DFT results

1. reaction WOCl₄* + Zn* → WOCl₃* + ZnCl* on the W(110) surface: r2SCAN+rVV10//rev-vdW-DF2 (remark: the same calculation in rev-vdW-DF2 missed its lab check; only an estimate, as no saddle converged) barrier height from the separately adsorbed reactants 0.09 eV
2. gaseous GeF4(OH2), name: aquatetrafluorogermanium: ωB97X-D3(BJ) shortest centre–ligand Ge–F bond distance 1.704 angstrom, longest Ge–F distance from the central atom to a ligand 1.719 angstrom, Ge–O interatomic distance 2.249 angstrom, smallest fluorine–germanium–fluorine angle 100 deg, widest angle at germanium between two Ge–F bonds 117 deg, min ∠F-Ge-O 79 deg
3. CH₃NC(CH₃)NCH on Al/Co-terminated CoAl(110): optB88-vdW//rev-vdW-DF2 (remark: the same calculation in rev-vdW-DF2 missed its lab check) formation energy w.r.t. CH₄(g) + NH₃(g) + H₂(g) 3.41 eV
4. exchange reaction WO₂Cl₂(g) + BH₃(g) → WH(O)₂Cl(g) + BH₂Cl(g): PW6B95-D3(BJ)//ωB97X-D3(BJ) (remark: not checked against measurements) heat of reaction ΔH at 298 K 28.4 kJ/mol
5. wurtzite ZnO with Sr on 8.33% of the cation sites, stress-free, one quasi-random Zn44Sr4O48 cell: r2SCAN+rVV10 (remark: not checked against measurements) kt² 10.1 %
6. gas-phase dissociative ionization e⁻ + TaCl4(NMe2) → TaCl4⁺ + NMe2 + 2 e⁻: B2GP-PLYP-D3(BJ)//ωB97X-D3(BJ) (remark: not checked against measurements) reaction threshold energy from thermochemistry at 0 K 10.49 eV
7. β-Si3N4(0001) with 6.0 OH and 6.0 NH per nm², reaction O-H* + butanal → O-(butanal·H)*, 1.50 nm² cell, gas at 10 Pa: transition-state theory on optB88-vdW//r2SCAN+rVV10 (remark: r2SCAN+rVV10 missed its lab check on sticking probabilities; an unconfirmed saddle; the slab has a lower form; with estimated vibrations) E_a(from adsorbed state, 250 °C) in the Arrhenius rate law 0.86 eV, log10 k_fwd (k_fwd in s⁻¹, adsorbed reactant) at 250 °C 2.8, base-10 logarithm of the reverse rate coefficient in s⁻¹ at 250 °C 5.1, log10 of the site-normalised forward rate (s⁻¹) at 250 °C, reverse step neglected -2.5
8. cyclo-CH₂CHCHCHCHCH adsorption structure on Ir(211): RPBE//rev-vdW-DF2 (remark: the same calculation in rev-vdW-DF2 missed its lab check) E_f (vs. CH₄(g), H₂(g)) 5.60 eV
9. gas-phase dissociation Ni(C2Me2)(CO)3 → Ni(CO)3 + MeC≡CMe, C2Me2: 2-butyne: ωB97M-V//ωB97X-D3(BJ) (remark: not checked against measurements) bond strength (BDE, 0 K) 0.53 eV
10. Fe [Im-3m], cleavage through a sheet of Pd on Fe sites in the (110) plane, 4.55 Pd per nm² or 1 per 4 primitive cells of the plane, neutral cell, cut between atomic planes 1.97 Å apart: r2SCAN+rVV10 on rescaled PBEsol geometries (remark: the same calculation in PBEsol missed its lab check) change in relaxed ideal work of fracture per Pd atom (energy at the new surface minus that in the bulk, negative if embrittling) -0.66 eV, relative change in relaxed cleavage energy compared with the pristine crystal -7.9 %
11. isolated Se⁰–In⁰ atom pair, pair potential normalized to the Coulomb repulsion of the bare nuclei, lowest electronic state obtained: scalar-relativistic r2SCAN (remark: not checked against measurements; the basis may hold a barely bound electron too tightly) screening function φ(0.4 Å) 0.0800
12. hafnon (HfSiO₄), Zn replacing Hf, lowest formation energy configuration for each q: DD-r2SCAN (remark: not checked against measurements) (0/2-) charge transition level above the VBM 1.83 eV, pressure derivative of the (0/-2) level position above the valence-band maximum 1 meV/GPa, pressure coefficient of the (0/-2) transition level relative to the conduction band, as depth below the CBM 23 meV/GPa
13. aqueous-phase [ZrF₄(H₂O)₄], dodecahedral, S = 0: ωB97M-V/SMD//B3LYP-D4 with no outer waters energy of the highest occupied molecular orbital -11.887 eV, lowest virtual orbital energy ε_L (possibly a diffuse state) 0.570 eV, gas-to-solution transfer energy (continuum solvent model) -140.2 kJ/mol, total dipole μ_tot 4.53 D
14. gas-phase dissociative ionization e⁻ + La(vinyl)Cl2 → La(vinyl)Cl⁺ + Cl + 2 e⁻: CCSD(T)//ωB97X-D3(BJ) (remark: not checked against measurements) reaction threshold energy from thermochemistry at 0 K 10.70 eV
15. rock-salt MgO, Sn replacing Mg, q = +2: r2SCAN Sn-O bond length (6 nearest O atoms) 2.06 angstrom, stretching force constant between tin and each of its 6 nearest oxygen atoms 9.1 eV/Å²
16. gas-phase reaction La(dmamp)3 → La(dmamp)2 + dmamp, dmamp: 1-dimethylamino-2-methyl-2-propoxo: PBE0-D3(BJ) (remark: not checked against measurements; the functionals disagree widely) BDE_298 482.5 kJ/mol, ΔS(298 K, 1 bar) for the reaction 218 J/(mol K)
17. elementary step acac* + O* → CH₃C(O)CHC(CH₂)O* + OH* on the (111) surface of platinum, acac: acetylacetonate: harmonic transition-state theory on RPBE//rev-vdW-DF2 (remark: the barrier may be too low, as DFT didn't follow the whole path) log10 of the forward rate constant in s⁻¹ at 200 °C, per site at unit coverages 4.4, log10 of the forward rate constant in s⁻¹ at 300 °C, per site at unit coverages 5.9, log10 of the forward rate constant in s⁻¹ at 400 °C, per site at unit coverages 7.0, log10 of the reverse reaction rate per site in s⁻¹ at unit coverages and 300 °C 3.8
18. layer of adsorbed SiH₃ on Si-terminated ZrSi₂(021) (lattice parameters c < a < b), slab cell with a surface area of 0.92 nm²: RPBE//rev-vdW-DF2 (remark: not checked against measurements) integral formation energy per adsorbate at 7.6 nm⁻², SiH₄(g)/H₂(g) references 0.15 eV
19. RhAl [Pm3̄m, no. 221], Ru replacing Rh: LAK + defect scattering theory (remark: not checked against measurements) residual resistivity increase per at.% of defects, dilute limit 1.09 μΩ cm per at.%
20. LaPdO3 [Pnma], r2SCAN structure, axes c < a < b: r2SCAN Sharvin conductance per unit area through the (111) plane 0.413 ×10¹⁵ S/m²
21. a-InZnO (In:Zn = 1:5), O atom (bonded to 3 In; 3.13 Å from the defect) at interstitial H (charge -1; as a hydroxyl; nearest metals Zn at 2.4 Å, Zn at 2.5 Å, In at 2.6 Å, Zn at 2.7 Å and In at 2.9 Å): HSE06 on r2SCAN geometries (remark: such values missed their lab check; a learned potential made the glass; it may ionize in a larger cell; metals trap two of the electrons, and in HSE06 such forms are almost never as stable as charge +1) nuclear quadrupole coupling constant C_Q of ¹⁷O 3.98 MHz
22. h-BN monolayer, free-standing, with a 21.8° tilt grain boundary of 5- and 7-membered rings with like-atom B-B bonds, and one Cr atom, at its adsorption site for approach from above: r2SCAN+rVV10 (remark: this method missed its lab check) height above the mid-plane of the sheet 2.45 angstrom
23. TaSi₂ [P6₂22, no. 180], Ti replacing Si: RPBE on r2SCAN geometries (remark: not checked against measurements) solution energy of Ti relative to bulk Ti and bulk Si 0.88 eV
24. free-standing 2H-MoS₂ monolayer with Rh at the Mo site: HSE06 (remark: such values missed their lab check) (2+/+) charge transition level above the VBM -0.18 eV, (2+/+) charge transition level below the CBM 2.41 eV, (+2/+1) transition level referenced to vacuum -6.56 eV, (+/0) charge transition level above the VBM 0.83 eV, (+/0) charge transition level below the CBM 1.40 eV, (+1/0) transition level referenced to vacuum -5.55 eV